Simulation summary

| compound | case | functional | remark | transition-state energy referenced to the vapor-phase reactant [eV] |
|---|---|---|---|---|
| reaction MoH2Cp2* → MoH2(cyclo[CCHCHCHCH])(Cp)* + H* on Mo(110) precovered with 10.3 CO per nm² | 1.75 nm² cell | RPBE//rev-vdW-DF2 | the barrier may be far too high, as the path may not begin at the reactant's lowest pose; any barrier to entering the layer is left out | 3.14 |
| surface step CpAlH2(a) → CpAlH(a) + H(a) on a RuAl(110) slab terminated by both Al and Ru | - | RPBE//rev-vdW-DF2 | the top lies below the separated reactants or products | -2.69 |